[ωB97X-D3(BJ)] exchange reaction Hf(CH3O)4(g) + AlCl3(g) → Hf(CH3O)3Cl(g) + Al(CH3O)Cl2(g): distance between the newly bonded Hf and Cl atoms in the first product = 2.38 Å, Mayer bond order of the new Hf-Cl bond in the first product = 0.97, charge on Hf in the first product from Hirshfeld population analysis = 0.82 e, length of the newly formed Al–O bond in the second product = 1.67 Å, MBO of the newly formed Al–O bond in product 2 = 1.25, Al Hirshfeld charge (product 2) = 0.60 e